Simulation summary

According to MACE-MPA-0 (machine-learned potential), WHfMo2Se8 in Pmm2 (remark: doubtful: it includes the strain energy of another functional's geometry) has a mixing energy relative to WMo$_3$Se$_8$ and WHf$_3$Se$_8$ in the Pmm2 structure of 38.54 meV atom⁻¹.